Calculated properties

film of rhombohedral RbSmO2(10-14) on TiO2(110) (P42/mnm) / r2SCAN+rVV10 with HSE06 band edges (remark: 4f levels left out) / barrier height for holes going from the film to the substrate: 1.98 eV / barrier height for electrons going from the substrate to the film: 3.49 eV
film of monoclinic La2SiO5(10-1) on hexagonal MoTe2(0001) / r2SCAN+rVV10 with HSE06 band edges / barrier height for holes going from the film to the substrate: -1.75 eV / barrier height for electrons going from the substrate to the film: 3.29 eV
film of monoclinic ZrSe3(001) on orthorhombic GeS(100), fit 2 / r2SCAN+rVV10 with HSE06 band edges / barrier height for holes going from the film to the substrate: -0.407 eV / barrier height for electrons going from the substrate to the film: -1.15 eV
(201)-oriented L10 AuAg surface (space group P4/mmm) / DFT-r2SCAN / surface energy σ: 1.01 J/m2
monolayer MoSe2 on Pt(111) / r2SCAN+rVV10 / unrelaxed W_sep: 1.05 J/m2 / sheet-to-surface distance: 2.55 Å / work function Φ of the contact: 5.86 eV / vacuum level shift on adding the 2D layer: -1.04 eV
Rh(001) on a scheelite-type CaMoO4(001) substrate / r2SCAN+rVV10 with HSE06 band edges / electron Schottky barrier: 1.03 eV
Li2Cu3 (space group P-1), (001) surface / DFT-r2SCAN / work function: 3.28 eV
film of hexagonal MoSe2(0001) on rhombohedral RbLaO2(0001) / r2SCAN+rVV10 with HSE06 band edges / barrier height for holes going from the film to the substrate: -0.278 eV / barrier height for electrons going from the substrate to the film: -3.62 eV
film of tetragonal MgSiAs2(100) on orthorhombic ZrGeTe4(010), fit 2 / r2SCAN+rVV10 with HSE06 band edges / barrier height for holes going from the film to the substrate: -0.794 eV / barrier height for electrons going from the substrate to the film: 0.325 eV
orthorhombic AlGaN2(010) [wurtzite (10-10)]/hexagonal ZnO(10-10) / r2SCAN+rVV10 / interface separation energy: 3.26 J/m2 / d_min (film–substrate): 1.92 Å / interfacial dipole energy: 0.0838 eV
film of cubic CsHgF3(100) on cubic Mg2Sn(110), fit 2 / r2SCAN+rVV10 with HSE06 band edges / barrier height for holes going from the film to the substrate: -2.20 eV / barrier height for electrons going from the substrate to the film: 0.0873 eV
monolayer InOCl stacked on monolayer ZrSe2 / r2SCAN+rVV10 with HSE06 band edges (remark: this method failed a lab check: barrier for holes) / barrier height for holes going from the bottom layer to the top layer: 2.69 eV
Fe3Al (space group Fm-3m), (110) surface / DFT-r2SCAN / work function: 4.75 eV
P21/m V2O5(001) on P63/mmc Zr2N2S(0001) / r2SCAN+rVV10 with HSE06 band edges / barrier height for holes going from the film to the substrate: -2.31 eV / barrier height for electrons going from the substrate to the film: -0.906 eV
orthorhombic CuSe2(001)/orthorhombic MgTe2O5(010), fit 3 / r2SCAN+rVV10 (remark: this method failed a lab check: work of separation) / interface separation energy: 0.508 J/m2
P42/mnm CoF2(100) on P-4m2 CdZnTe2(100) [zincblende (110)] / r2SCAN+rVV10 with HSE06 band edges / barrier height for holes going from the film to the substrate: -1.91 eV / barrier height for electrons going from the substrate to the film: 1.52 eV
monolayer CdI2 stacked on monolayer WSSe / HSE06 with r2SCAN's spin-orbit shift / computed band gap E_g of the bottom layer: 1.90 eV / computed band gap E_g of the top layer: 3.12 eV
I4/mmm HfH2(101) on Fd-3m C(100) / r2SCAN+rVV10 / d_min (film–substrate): 2.09 Å / interfacial dipole energy: -1.77 eV
film of cubic GeTe(100) on hexagonal SrAgP(10-10) / r2SCAN+rVV10 with HSE06 band edges / barrier height for holes going from the film to the substrate: -0.302 eV / barrier height for electrons going from the substrate to the film: -0.963 eV
film of cubic PbSe(100) on tetragonal MgSiAs2(101) / r2SCAN+rVV10 with HSE06 band edges / barrier height for holes going from the film to the substrate: 0.164 eV / barrier height for electrons going from the substrate to the film: -1.28 eV
Pna21 ZnSiN2(100) on Pna21 ZnGeN2(100) / r2SCAN+rVV10 / interface separation energy: 4.22 J/m2 / d_min (film–substrate): 1.75 Å / interfacial dipole energy: -0.0953 eV
Ta2O5 gate dielectric on GaN / r2SCAN with hybrid band edges (remark: a learned potential made the glass; this method failed a lab check: barrier for electrons) / electron tunneling barrier: 1.35 eV
I41/amd Sn(110) on Cmc21 MoP2(111) / r2SCAN+rVV10 / interface separation energy: 1.55 J/m2 / d_min (film–substrate): 2.58 Å / work function difference (film minus the substrate): -0.332 eV
P-3m1 CaMg2As2(0001) on R-3 ZnGeO3(0001) / r2SCAN+rVV10 with HSE06 band edges / barrier height for holes going from the film to the substrate: 3.67 eV / barrier height for electrons going from the substrate to the film: 1.05 eV
Fm-3m Cu(110) on P2/c ScNbO4(110), fit 3 / r2SCAN+rVV10 / d_min (film–substrate): 1.92 Å / interfacial dipole energy: 0.837 eV
junction between SrZrO3 and LaScO3 on a (001) SrZrO3 substrate / a dielectric-dependent hybrid + SOC (remark: this method failed a lab check: barrier for electrons) / barrier height for electrons going from the first layer to the second layer: 0.710 eV
amorphous SiO2/HfO2 gate stack with 50% B–50% Y oxide dipole layer / DFT-r2SCAN (remark: a learned potential made the glass) / ΔVt: -0.194 V / extra thickness: 2.34 Å / energy per cation with respect to the bulk crystalline oxide: -0.055 eV
orthorhombic VB(010)/orthorhombic Te2SO7(010) / r2SCAN+rVV10 (remark: this method failed a lab check: work of separation) / interface separation energy: 1.18 J/m2
film of cubic RbCl(100) on orthorhombic SrH2(001), fit 2 / r2SCAN+rVV10 with HSE06 band edges / barrier height for holes going from the film to the substrate: -2.45 eV / barrier height for electrons going from the substrate to the film: -0.371 eV
film of orthorhombic SrZnO2(100) on SiO2(110) (I-42d) / r2SCAN+rVV10 with HSE06 band edges / barrier height for holes going from the film to the substrate: 4.24 eV / barrier height for electrons going from the substrate to the film: 0.270 eV
cubic YRh2(100)/orthorhombic Ca3VN3(100) / r2SCAN+rVV10 / d_min (film–substrate): 2.15 Å / interfacial dipole energy: 1.63 eV
Pm-3m NiAl(110) on C2/m TaSb2(20-1), fit 3 / r2SCAN+rVV10 / interface separation energy: 1.84 J/m2 / d_min (film–substrate): 2.46 Å / work function difference (film minus the substrate): 0.0263 eV